Simulation summary

With r²SCAN+rVV10, we obtain for Ag8SnTe6 (space group Pmn21) an effective hole mass parallel to b of 0.35 m_e, a hole eff. mass (c direction) of 1.1 m_e and an effective mass of holes in the a direction of 2.1 m_e.
Calculations on PbMgNiO4 (space group Imma) with r²SCAN+U yield an effective mass of holes in the a direction of 0.72 m_e and an effective hole mass parallel to b of 45 m_e.
With r²SCAN+U, we obtain for V4O3F9 (space group P1) an effective hole mass along a direction 4 degrees from the crystallographic b axis of 4.7 m_e and a mh* (3° from a) of 20 m_e.
With r²SCAN+U, we obtain for Na2NiCoF6 (space group P21/c) an effective hole mass along a direction tilted 2° from the normal to the a–b plane of 9.6 m_e, a mh* (2° from a) of 14 m_e and an effective hole mass parallel to b of 15 m_e.
Calculations on LiErIn2Cl6 (space group P21/c) with r²SCAN+rVV10 yield an effective mass of holes along c* of 0.88 m_e, an effective mass of holes in the a direction of 3.2 m_e and an effective hole mass parallel to b of 5.1 m_e.
With r²SCAN+U, we obtain for Fr2TlFeO4 (space group I-4) an in-plane (ab) hole effective mass of 9.2 m_e and a hole eff. mass (c direction) of 11 m_e.
With r²SCAN+rVV10, we obtain for C16H16Cl2N4O6 (space group P-1) a hole effective mass at 5° from the normal to the bc plane of 1.9 m_e, an effective hole mass along a direction tilted 10° from the normal to the a–b plane of 8.7 m_e and an effective hole mass along a direction 5 degrees from the crystallographic b axis of 39 m_e.
With r²SCAN+U, we obtain for LiNiAsO4 (space group Pnma) an effective mass of holes in the a direction of 6.3 m_e, an effective hole mass parallel to b of 7.6 m_e and a hole eff. mass (c direction) of 36 m_e.
With r²SCAN, we obtain for Sr2BiIrO6 (space group R-3) an in-plane (ab) hole effective mass of 1.9 m_e and a hole eff. mass (c direction) of 7.2 m_e.
Calculations on CsCr3Se3 (space group P63/m) with r²SCAN yield an in-plane (ab) hole effective mass of 42 m_e and a hole eff. mass (c direction) of 2.6 m_e.
Calculations on Ba2GaSbO (space group P21/m) with r²SCAN+rVV10 yield an effective hole mass parallel to b of 0.33 m_e, a hole effective mass at 22° from the normal to the bc plane of 0.43 m_e and a hole effective mass along a direction 7° from [10−1] of 2.1 m_e.
With r²SCAN, we obtain for KP4N7 (space group Pmn21) a hole eff. mass (c direction) of 2.1 m_e, an effective mass of holes in the a direction of 4.6 m_e and an effective hole mass parallel to b of 13 m_e.
Calculations on Fr4Ca3Cl10 (space group I4/mmm) with r²SCAN+rVV10 yield an in-plane (ab) hole effective mass of 4.5 m_e and a hole eff. mass (c direction) of 27 m_e.
With r²SCAN, we obtain for Ga2GeSe (space group I-42d) an in-plane (ab) hole effective mass of 0.49 m_e and a hole eff. mass (c direction) of 0.58 m_e.
Calculations on RbCa(NH2)3 (space group C2/c) with r²SCAN yield a hole eff. mass (c direction) of 0.96 m_e, an effective hole mass parallel to b of 5.2 m_e and an effective hole mass mh along the reciprocal axis a* of 10 m_e.
Calculations on LiAc2MoO6 (space group P21/c) with r²SCAN+U yield an effective hole mass along a direction tilted 26° from the normal to the a–b plane of 3.2 m_e, an effective hole mass parallel to b of 3.6 m_e and a hole effective mass along a direction 9° from [10−1] of 5.6 m_e.
Calculations on Sn3GeS4 (space group Pm) with r²SCAN+rVV10 yield an effective hole mass parallel to b of 0.31 m_e, a mh* (7° from a) of 0.48 m_e and an effective hole mass along a direction tilted 7° from the normal to the a–b plane of 2.7 m_e.
Calculations on KCu2ICl2 (space group P21/m) with r²SCAN+rVV10 yield a hole eff. mass (c direction) of 4.3 m_e, an effective hole mass parallel to b of 8.5 m_e and an effective hole mass mh along the reciprocal axis a* of 28 m_e.
Calculations on Sr4N2AtBr (space group R-3m) with r²SCAN+rVV10 yield an in-plane (ab) hole effective mass of 8.3 m_e.
With r²SCAN, we obtain for Ba4AcIr3O12 (space group C2/m) an effective hole mass parallel to b of 2.5 m_e and an effective mass of holes in the a direction of 2.6 m_e.
Calculations on Na2CeMgS4 (space group P2/m) with r²SCAN yield a hole effective mass at 4° from the normal to the bc plane of 1.4 m_e, a hole eff. mass (4° from c) of 2.7 m_e and an effective hole mass parallel to b of 6.2 m_e.
With r²SCAN+U+rVV10, we obtain for TlHoCoCl6 (space group P312) an in-plane (ab) hole effective mass of 1.8 m_e and a hole eff. mass (c direction) of 0.84 m_e.
Calculations on Ra2CoF6 (space group I4/mmm) with r²SCAN+U yield an in-plane (ab) hole effective mass of 25 m_e.
Calculations on TlYCrCl6 (space group C2) with r²SCAN+U+rVV10 yield a hole effective mass along a direction 4° from [10−1] of 4.9 m_e and an effective hole mass parallel to b of 26 m_e.